Calculated properties

Tb2Rh3Si5 [C2/c, #15] | r2SCAN meta-GGA | terbium 5d occupation number per atom: 2.3 | DOS-weighted average of E − E_F over occupied Tb 5d states: -3.09 eV | rhodium 4d occupation number per atom: 8.4 | DOS-weighted average of E − E_F over occupied Rh 4d states: -3.61 eV | silicon 3p occupation number per atom: 2.7 | DOS-weighted average of E − E_F over occupied Si 3p states: -4.13 eV
Rb2TlFeO4 [I-4, #82] | r2SCAN+U shifted to the HSE06 gap | n_⊥c (λ = 589 nm): 2.09 | refractive index n_c at 589 nm: 2.01
Sr2NiSn6 [Amm2] | r2SCAN meta-GGA | reflectance at a wavelength of 450 nm: 50 % | reflectance at a wavelength of 550 nm: 55 % | reflectance at a wavelength of 633 nm: 57 % | reflectance at a wavelength of 650 nm: 57 %
CsIn2NpBr6 [R3, #146] | r2SCAN+rVV10 | atomic volume: 39 A^3/atom
NiPd3Au4 [I4/mmm, #139] | r2SCAN meta-GGA | d(log moment)/d(log volume): 1.14 | bulk modulus (K): 165 GPa
BiVO4 [C2/c, #15] | r2SCAN meta-GGA | average net Bader charge per Bi atom: 2.10 e | average net Bader charge per V atom: 2.22 e | average net Bader charge per O atom: -1.08 e
NaI2 [C2/c, #15] | r2SCAN+rVV10 | C_abs/V of a small sphere in water (400–700 nm): 43 μm²/μm³ | C_abs/V of a small sphere in water (700–1350 nm): 8.7 μm²/μm³
Sc4Ta2C3S3 [C2/c] | r2SCAN meta-GGA | average volume of scandium atoms by Bader partitioning: 9.6 Å³ | average volume of tantalum atoms by Bader partitioning: 12.8 Å³ | average volume of carbon atoms by Bader partitioning: 15.1 Å³ | average volume of sulfur atoms by Bader partitioning: 21.3 Å³
Ag6Ga5 [C2/m, #12] | r2SCAN meta-GGA | interband imaginary permittivity ε″ at 0.5 eV: 134 | interband imaginary permittivity ε″ at 0.75 eV: 94 | interband imaginary permittivity ε″ at 1 eV: 70 | interband imaginary permittivity ε″ at 1.25 eV: 46 | interband imaginary permittivity ε″ at 1.5 eV: 30 | interband imaginary permittivity ε″ at 2 eV: 18
CaLa2Zn8 [Immm, #71] | r2SCAN meta-GGA | average net Bader charge per Ca atom: 1.39 e | average net Bader charge per La atom: 1.34 e | average net Bader charge per Zn atom: -0.51 e
V3InC2 [P6_3/mmc, #194] | r2SCAN meta-GGA | shear modulus: 132 GPa | Young's modulus (Y): 318 GPa | Poisson ratio (ν): 0.20 | D_calc: 6.86 g/cm3 | bulk modulus (K): 179 GPa | universal anisotropic index: 0.05
InIrO4 [I4_1md, #109] | r2SCAN meta-GGA | electric field gradient (EFG) V_zz at indium nuclei: 14.4 ×10²¹ V/m² | asymmetry parameter η of the In EFG tensor: 0.38 | In quadrupolar coupling magnitude: 270 MHz | highest In NQR frequency: 44.4 MHz
CaBi2F8 [I4/mmm] | r2SCAN meta-GGA | Bi quadrupolar coupling magnitude: 77.7 MHz | highest Bi NQR frequency: 13.0 MHz | electric field gradient (EFG) V_zz at fluorine nuclei: -4.87 ×10²¹ V/m² | asymmetry parameter η of the F EFG tensor: 0.94
AcMgPtZn2 [Imm2, #44] | r2SCAN meta-GGA | interband imaginary permittivity ε″ at 0.5 eV: 77 | interband imaginary permittivity ε″ at 0.75 eV: 68 | interband imaginary permittivity ε″ at 1 eV: 46 | interband imaginary permittivity ε″ at 1.25 eV: 30 | interband imaginary permittivity ε″ at 1.5 eV: 22 | interband imaginary permittivity ε″ at 2 eV: 9.4
SrCa5Zn6 [Cmmm, #65] | r2SCAN meta-GGA | plasma frequency: 5.01 eV | Fermi velocity v_F (rms): 6.24 ×10⁵ m/s | product of resistivity and mean free path: 13.3 ×10⁻¹⁶ Ω m² | smallest intraband plasma frequency: 4.52 eV | Drude plasma energy (maximum over directions): 5.46 eV | electrical resistivity times electron mean free path (ρ·λ) for transport along the best axis: 11.6 ×10⁻¹⁶ Ω m²
RbSCl3 [P-1] | r2SCAN+rVV10 | electron m* at 16° relative to [110]: 1.2 m0 | electron m* at 9° relative to [1−11]: 17 m0 | electron m* at 15° relative to [011]: 19 m0
MoNi5Pt6 [Cmmm, #65] | r2SCAN meta-GGA | saturation magnetization: 0.30 T | Fermi-level spin polarization: -53 %
YZn6Ga2 [P4/mmm] | r2SCAN meta-GGA | width of the photon-energy range with hyperbolic dispersion: 0.00 eV | ⟨ε_2^inter⟩ (800–2500 nm): 47
RaLa3Ni2O8 [Amm2, #38] | r2SCAN+U | net magnetization: 0.2 Bohr magnetons per atom
SrMgIr2Ga2 [P-3m1, #164] | r2SCAN meta-GGA | atomic volume: 20 A^3/atom
CsKGeS3 [C2/m, #12] | r2SCAN+rVV10 | electron m* at 18° relative to [101]: 0.84 m0 | electron effective mass along [010]: 0.98 m0 | electron m* at 5° relative to [10−1]: 3.2 m0
InGaUBr6 [P-31c] | r2SCAN+U shifted to the HSE06 gap | n_⊥c (λ = 589 nm): 2.12 | refractive index n_c at 589 nm: 2.04
Mg14NiCoO16 [Pmmm, #47] | r2SCAN+U | band gap pressure coefficient: -5.8 meV/GPa | calculated band gap volume deformation potential: 1.00 eV | d(log moment)/d(log volume): 0.06 | bulk modulus (K): 171 GPa
CsRbAg2HfTe4 [P2] | r2SCAN+rVV10 | average volume of cesium atoms by Bader partitioning: 38.2 Å³ | average volume of rubidium atoms by Bader partitioning: 30.6 Å³ | average volume of silver atoms by Bader partitioning: 24.5 Å³ | average volume of hafnium atoms by Bader partitioning: 16.7 Å³ | average volume of tellurium atoms by Bader partitioning: 45.6 Å³
MgZr2In [I4/mmm, #139] | r2SCAN meta-GGA | unscreened Drude ħω_p: 3.25 eV | lowest plasmon frequency: 14.17 eV | solar absorptance at zero transmittance: 45 % | visible light transmittance of a 10 nm film: 27 % | ⟨ε_2^inter⟩ (800–2500 nm): 33
VWCoIr [Pmmm, #47] | r2SCAN meta-GGA | vanadium 3d occupation number per atom: 3.9 | DOS-weighted average of E − E_F over occupied V 3d states: -2.04 eV | tungsten 5d occupation number per atom: 5.0 | DOS-weighted average of E − E_F over occupied W 5d states: -3.04 eV | cobalt 3d occupation number per atom: 7.8 | DOS-weighted average of E − E_F over occupied Co 3d states: -2.04 eV
LaMg5Sn2 [Immm, #71] | r2SCAN meta-GGA | stiffness matrix element C44: 28.3 GPa | stiffness matrix element C55: 45.0 GPa | stiffness matrix element C66: 5.7 GPa
Sm2CoMnO6 [P21/c] | r2SCAN+U | stiffness matrix element C11: 285 GPa | stiffness matrix element C12: 145 GPa | stiffness matrix element C13: 132 GPa | stiffness matrix element C22: 245 GPa | stiffness matrix element C23: 135 GPa | stiffness matrix element C33: 301 GPa
KMnF3 [Imma] | r2SCAN+U | electron DOS effective mass: 0.52 m0 | effective density of states in the conduction band at 300 K: 9.5e+18 cm^-3 | separation between the lowest conduction band and the next one of the same spin: 1.52 eV | effective mass of a hole (m*_h): 12 m0 | density-of-states mass m_d* for holes: 29 m0 | valence band effective density of states N_v at 300 K: 3.9e+21 cm^-3
V3Mo2Rh [P4/mmm, #123] | r2SCAN meta-GGA | interband imaginary permittivity ε″ at 3 eV: 24 | interband imaginary permittivity ε″ at 5 eV: 14
La3ScSb4 [P2/c] | r2SCAN+rVV10 | DOS-weighted average of E − E_F over occupied Sb 5s states: -8.63 eV | antimony 5p occupation number per atom: 3.8 | DOS-weighted average of E − E_F over occupied Sb 5p states: -1.83 eV
Y2Ni5Si3 [Ibam, #72] | r2SCAN meta-GGA | atomic volume: 15 A^3/atom